Calculated properties

We ran r²SCAN+rVV10 on the reaction O-H* + Ru(EtCp)2 → O-Ru(EtCp)* + EtCpH (Ru(EtCp)2 = bis(ethylcyclopentadienyl)ruthenium) at a full inhibitor layer of (dimethylamino)trimethylsilane (bound by SiMe3(NMe2) + H* → SiC3H9* + C2H7N; 3.0 per nm²) on hydroxylated m-ZrO$_2$($\bar{1}$11) with 4.5 × 10¹⁴ bridging OH/cm² (1.33 nm² of surface per supercell) (remark: not checked against measurements; from a constrained structure, not a true saddle) and found that its transition-state energy (relative to the separated reactants) is 5.45 eV, its activation barrier (from the adsorbed state) is 6.04 eV and its shift of the transition-state energy by the inhibitor (inhibited less uninhibited surface, each at its best site) is 4.67 eV. When SiH3(NMe2) adsorbed on bare β-Si3N4(0001) (coverage 0.67 per nm², reacted: split into SiC2H8N (on N and Si) and H (on Si), 1 Si-H bond opened) is calculated with HSE06-D3//r²SCAN+rVV10 (remark: not checked against measurements; the surface is metastable, as it has a lower form; other products may be lower), the reactive adsorption energy from the gas (negative if exothermic) is -5.85 eV. We ran PBEsol on rescaled r²SCAN geometries on (100) cleavage of ruthenium monosilicide [Pm$\bar{3}$m] (for a stepped cleave in a cell measuring 4.12 by 4.12 Å) (remark: not checked against measurements; may be of another magnetic state) and found that its relaxed work of separation (both faces together, for the lowest structure found in r2SCAN) is 4.38 J/m². We ran r2SCAN meta-GGA on an O atom (of a hydroxyl; neighbours Ga at 1.89 Å (which has 4 O), Ga at 2.00 Å (5 O); H at 0.967 Å; 0.97 Å from the defect) at interstitial H (charge +1; as a hydroxyl; nearest metals Ga at 2.5 Å, Ga at 2.5 Å, Ga at 2.7 Å, Ga at 2.8 Å and Ga at 3.1 Å) in amorphous In-Ga oxide (In:Ga = 1:5) (remark: not checked against measurements; a learned potential made the glass; without the cell's charged background, about 0.2 eV higher per unit of positive charge; with the core hole its sign may differ) and found that its initial-state O 1s binding-energy shift (relative to its element's mean in the defect-free film) is 0.98 eV and its initial-state O 1s binding-energy shift (relative to the same atom without the defect) is 1.25 eV. When the reaction O-H* + MoCl5 → O-MoCl4* + HCl at a full inhibitor layer of 2,2,6,6-tetramethyl-3,5-heptanedione (enol) (bound by Hthd + OH* → C11H19O2* + H2O; 1.4 per nm²) on amorphous SiO$_2$ with 4.1 OH/nm² (surface cell area 1.45 nm², p = 10 Pa) is calculated with transition-state theory on rev-vdW-DF2//r²SCAN+rVV10 (remark: not checked against measurements; one patch of a glass that a learned potential made; the reference layer relaxed to a lower form; the slab has a lower form; with estimated vibrations), the log10 of the net rate per site in s⁻¹, ignoring competing reactions (250 °C) is -6.9, the log10 of the net rate per site in s⁻¹, ignoring competing reactions (400 °C) is -5.7 and the log10 of the net rate per site in s⁻¹, ignoring competing reactions (550 °C) is -4.9. We ran r²SCAN ΔSCF on a Zn atom (neighbours O at 1.96, 2.00 and 2.00 Å; H at 1.69 and 2.07 Å; nearest metal Ga at 2.94 Å; 1.69 Å from the defect) at an O vacancy holding two H (charge 0; as two H on metals; the missing O was bonded to 1 In, 1 Ga and 2 Zn; nearest metals Zn at 1.7 Å, Ga at 1.9 Å, Zn at 2.3 Å, In at 2.4 Å and Zn at 3.5 Å) in amorphous In-Ga-Zn oxide (In:Ga:Zn = 1:3:2) (remark: not checked against measurements; a learned potential made the glass) and found that its core-level Zn 2p binding-energy shift (relative to its element's mean in the defect-free film) is -0.03 eV. We ran detailed balance with unit sticking on rev-vdW-DF2 on adsorbed SiF$_3$CH$_3$ on Mo(110) (remark: this method missed its lab check on binding energies) and found that its log10 of the desorption rate constant in s⁻¹ (200 °C) is 12.5, its log10 of the desorption rate constant in s⁻¹ (300 °C) is 12.9 and its log10 of the desorption rate constant in s⁻¹ (400 °C) is 13.2. We ran DFT (PBEsol) on ruthenium cluster (n = 5) on a bare RuAl(110) substrate (most stable flat-lying geometry) and found that its shortest Ru-Ru distance within the cluster is 2.37 Å, its shortest distance to a surface Ru atom is 2.35 Å, its net Bader charge on the cluster is -1.80 e, its net Hirshfeld spin moment on the cluster is 0.0 μB and its adhesion energy against the free cluster frozen in this shape (positive if bound) is 16.69 eV. When B on Si's site next to interstitial F in 4H-SiC [P63mc] (4H polytype, charge 0, Cs symmetry, atom: the defect's F, with 1 C and 1 B as neighbours) is calculated with r2SCAN meta-GGA (remark: the structure may be metastable in r2SCAN), the single-atom (Einstein) wavenumber (stiffest axis, with all other atoms held) is 703 cm-1, the single-atom (Einstein) wavenumber (middle axis, with all other atoms held) is 320 cm-1 and the single-atom (Einstein) wavenumber (softest axis, with all other atoms held) is 181 cm-1. We ran BEEF-vdW on rescaled rev-vdW-DF2 geometries on hafnium substituted for one silicon atom 1.4 Å beneath the silicon-terminated (011) surface of RhSi with the MnP-type structure (axis convention b < a < c) (remark: the same calculation in rev-vdW-DF2 missed its lab check on pure metals; a whole plane shifted sideways, so it may depend on the slab's size) and found that its substitution energy (Hf taken from solid Hf, Si returned to solid Si) is 1.05 eV. When (Mg, Ta)-codoped w-AlN with Mg on 16.7% and Ta on 8.33% of cation sites ((0001) thin film under -1% biaxial strain, one quasirandom Al$_{36}$Mg$_8$Ta$_4$N$_{48}$ supercell, monodomain state) is calculated with r2SCAN meta-GGA (remark: not checked against measurements), the piezoelectric constant e33 is 1.51 C/m², the piezoelectric constant e31 is -0.60 C/m², the piezoelectric constant e15 is -0.33 C/m² and the piezoelectric constant e31,f of a clamped film is -1.14 C/m². We ran scalar-relativistic LDA on an isolated system of one neutral fluorine atom and one neutral silicon atom (lowest electronic state found, classical scattering, repulsive part of the potential, vs. center-of-mass energy) (remark: not checked against measurements) and found that its momentum-transfer cross section (at 100 eV) is 2.05 Å², its momentum-transfer cross section (at 300 eV) is 1.15 Å², its momentum-transfer cross section (at 1000 eV) is 0.474 Å² and its momentum-transfer cross section (at 3000 eV) is 0.190 Å². When Ce replacing Al (Ce$_\text{Al}$) in wurtzite aluminium nitride is calculated with DD-RSH-CAM (remark: not checked against measurements), the highest stable charge is 1 e and the lowest stable charge is 0.00 e. When the reaction W(CO)6 → W(CO)5* + CO* on clean TiN(100) surface (1.16 nm² of surface per supercell) is calculated with RPBE//r²SCAN+rVV10 (remark: r2SCAN+rVV10 missed its lab check on barriers), the activation barrier (from the adsorbed state) is 0.47 eV and the transition-state energy (relative to the separated reactants) is 1.25 eV. We ran scalar-relativistic r²SCAN on an isolated pair of neutral H and K atoms (lowest electronic state found, head-on collision, by centre-of-mass energy) (remark: not checked against measurements) and found that its distance of closest approach (at 1 eV) is 1.410 Å, its distance of closest approach (at 3 eV) is 1.247 Å, its distance of closest approach (at 10 eV) is 0.953 Å, its distance of closest approach (at 30 eV) is 0.673 Å, its distance of closest approach (at 100 eV) is 0.4427 Å and its distance of closest approach (at 300 eV) is 0.2658 Å. We ran HSE06 on r²SCAN geometries on an In atom (neighbours O at 2.08, 2.10 and 2.24 Å; H at 1.68 Å; nearest metal In at 3.37 Å; 1.68 Å from the defect) at an O vacancy holding one H (charge 0; as H on metal; the missing O was bonded to 2 In and 1 Zn; nearest metals In at 1.9 Å, In at 2.3 Å, Zn at 2.4 Å, In at 3.2 Å and Zn at 3.3 Å) in low-density non-crystalline InGaZnO$_4$ (mass density 5.53 g/cm³) (remark: not checked against measurements; a learned potential made the glass; this method's Ga and In couplings were 30 to 70% too small in two measured radicals; the isotropic part lacks core polarization; this form is never the stable one in HSE06) and found that its isotropic ¹¹⁵In hyperfine coupling is -158 MHz, its principal ¹¹⁵In hyperfine value (smallest in size) is -147 MHz, its principal ¹¹⁵In hyperfine value (middle in size) is -162 MHz and its principal ¹¹⁵In hyperfine value (largest in size) is -167 MHz. We ran r²SCAN+rVV10 on r²SCAN geometries on amorphous Si$_3$N$_4$ with one added Rb atom (total charge +1, sample mean over the set of cells) (remark: not checked against measurements; a learned potential made the glass; the guest binds to a flaw of the glass in some cells; a lower path may be missing) and found that its barrier to migrate 10 Å from its lowest site is 7.03 eV. When CH$_3$N(C)CH$_2$CH(CH$_2$)O(a) → CH$_3$N(C)CH$_2$CHCH$_2$(a) + O(a) on the Ni(111) facet is calculated with RPBE//rev-vdW-DF2 (remark: not checked against measurements), the reaction energy (each species adsorbed separately) is -0.68 eV. We ran r²SCAN-D4//ωB97X-D3(BJ) on the formation of the CF$_3$CH(O)CF$_3$⁺/H⁻ ion pair (cation rearranged) in electron collisions with free (CF$_3$)$_2$CHOH molecules (parent molecule: hexafluoroisopropanol) (remark: not checked against measurements) and found that its thermochemical threshold energy at 0 K is 11.94 eV. When butanethiol adsorbed on aminated monoclinic HfO2(001), with 3.8 bridging NH2 and 3.8 bridging OH per nm² (1.06 nm² cell) is calculated with transition-state theory on ωB97M-V//r²SCAN+rVV10 (remark: not checked against measurements; the slab has a lower form), the Arrhenius activation energy of molecular desorption (250 °C) is 0.79 eV, the log10 of the rate constant of molecular desorption in s⁻¹ (150 °C) is 8.3, the log10 of the rate constant of molecular desorption in s⁻¹ (250 °C) is 10.1, the log10 of the rate constant of molecular desorption in s⁻¹ (350 °C) is 11.3 and the log10 of the rate constant of molecular desorption in s⁻¹ (450 °C) is 12.1. We ran r2SCAN meta-GGA on an ordered alloy with As substituting for 1 of 32 Si atoms in elemental silicon [Fd$\bar{3}$m] (neutral Si$_{31}$As supercell, space group I$\bar{4}$3m, (111)[11$\bar{2}$] shear, all other stress components relaxed) and found that its true shear stress (at 42% shear strain) is 9.02 GPa and its true shear stress (at 45.5% shear strain) is 8.58 GPa. We ran RPBE on rescaled r²SCAN geometries on a free-standing 0.58 nm diameter [110] nanowire of MoSi2 [I4/mmm] (9 atoms per repeat, as Mo3Si6, 300 K, current along the wire) (remark: not checked against measurements; partly reconstructed from the ideal cut; gapped, so only thermal carriers conduct and the value is very unsure) and found that its ballistic conductance is 0.0513 G₀, its ballistic conductance per cross-sectional area is 0.0147 ×10¹⁵ S/m², its ratio to the bulk's ballistic conductance per area is 0.127 and its ratio to the bulk's conductivity (at the same constant relaxation time) is 0.0489. We ran HSE06 hybrid DFT on O replacing As (O$_\text{As}$) in zinc-blende aluminium arsenide (minimum-energy configuration at every charge state) (remark: a charge isn't stable at this strain; not checked against measurements) and found that its transition level above the valence band top at a hydrostatic volume change of -1.5% (+1/0) is 1.395 eV, its transition level above the valence band top at -2% biaxial strain in the (001) plane in the most favourable orientation (+1/0) is 1.277 eV, its transition level above the valence band top at +2% biaxial strain in the (001) plane in the most favourable orientation (+1/0) is 1.304 eV, its transition level above the valence band top at -1% strain under uniaxial stress along [110] in the most favourable orientation (+1/0) is 1.345 eV and its transition level above the valence band top at +1% strain under uniaxial stress along [110] in the most favourable orientation (+1/0) is 1.386 eV. When an O atom (bonded to Mo, and to Mg of the surface; O-Mo 1.71 Å, O-surface Mg 2.18 Å) of intact adsorbed MoO2Cl2 on clean MgO(100) surface (at a coverage of 0.71/nm²) is calculated with r²SCAN ΔSCF on r²SCAN+rVV10 geometries (remark: its lab check passed, but had no case like this; a bond of the surface opens), the initial-state part of the O 1s shift (relative to the substrate's own line) is 2.87 eV. When adsorbed CO on Ru(10$\bar{1}$1) is calculated with rev-vdW-DF2 (remark: this method missed its lab check on binding energies), the harmonic free energy of adsorption at 10 Pa (200 °C) is -1.04 eV, the harmonic free energy of adsorption at 10 Pa (300 °C) is -0.80 eV and the harmonic free energy of adsorption at 10 Pa (400 °C) is -0.57 eV. When the Mg–vacancy complex (Mg$_\text{Zn}$–V$_\text{Zn}$) in wurtzite zinc monoxide [P6$_3$mc] (charge -1, spin 1/2, about Cs symmetry, nucleus: O with 4 Zn at 1.96 to 1.99 Å, 3.01 Å from the atom with the most spin, mean of 2 alike) is calculated with HSE06 hybrid DFT, the isotropic ¹⁷O hyperfine coupling a is -4.23 MHz, the axial ¹⁷O hyperfine coupling b (A∥ = a + 2b) is -5.69 MHz, the quadrupole coupling eQVzz/h of ¹⁷O is -0.53 MHz, the field-gradient asymmetry η is 0.31, the net spin on the atom (in its Voronoi cell) is 0.030 electrons and the net s spin on the atom (in its PAW sphere) is 0.001 electrons. When gaseous SiMe2(NiPr2)⁻ (singlet, anion of: (diisopropylamido)dimethylsilicon) is calculated with ωB97X-D3(BJ), the zero-point energy is 7.282 eV. We ran rev-vdW-DF2//r²SCAN+rVV10 on the reaction SiH3CH3(g) → SiH2CH3* + H* (dissociative adsorption; SiH2CH3 goes to the Sb atom and H to the Si atom) at the two atoms of one dimer (bare Si and bare Sb) on bare Si(001)-2×1 surface (slab model with a 2.36 nm² lateral cell) (remark: r2SCAN+rVV10 missed its lab check on barriers) and found that its activation barrier (from the adsorbed state) is 0.70 eV, its transition-state energy (relative to the separated reactants) is 0.26 eV, its reverse barrier is 1.07 eV and its overall barrier (largest rise from any state to a later one) is 0.70 eV. When Ir [Fm-3m] (in uniaxial strain normal to (111), lateral lattice held) is calculated with DFT (PBEsol) (remark: not checked against measurements; in r2SCAN an instability sets in before the peak), the ideal strength in uniaxial strain (first peak of the true stress) is 55.6 GPa and the engineering tensile strain at the peak stress is 18 %. We ran r²SCAN-D4/SMD//B3LYP-D4 on the aqueous cleavage of the Si-N bond of Si(NH2)3-NHCH3 (a cluster model of SiCN) by water (3 further explicit waters, in pure water, associative path) (remark: this method missed its lab check) and found that its Gibbs energy of the reactant complex relative to the separated reactants (25 °C) is 0.4 kJ/mol, its Gibbs energy of the first transition state relative to the separated reactants (Si-O forms, 25 °C) is 53.3 kJ/mol, its Gibbs energy of the intermediate relative to the separated reactants (adduct, 25 °C) is -20.7 kJ/mol, its Gibbs energy of the second transition state relative to the separated reactants (Si-N breaks, 25 °C) is -12.7 kJ/mol and its Gibbs energy of the product complex relative to the separated reactants (25 °C) is -75.5 kJ/mol. When Ga replacing Al (Ga$_\text{Al}$) in sapphire (aluminum(III) oxide) (charge +1, spin 1/2, about C1 symmetry, nucleus: Al with 6 O at 1.83 to 2.03 Å, 2.03 Å from the atom with the most spin) is calculated with HSE06 hybrid DFT (remark: the isotropic part lacks core polarization), the isotropic ²⁷Al hyperfine coupling a is -7.91 MHz and the axial ²⁷Al hyperfine coupling b (A∥ = a + 2b) is 0.72 MHz. When the transition state of the gas-phase reaction Si(CH3)3(NHSi(CH3)3) + Si(OH)2(OSiH3)2 → Si(CH3)3(OSi(OH)(OSiH3)2) + Si(CH3)3(NH2) (singlet path; second reactant: a molecular model of a geminal silanol; surface modeled: silica) is calculated with ωB97X-D3(BJ), the magnitude of the imaginary frequency is 157 cm-1 and the total Hirshfeld charge on the first reactant's atoms is 0.35 e.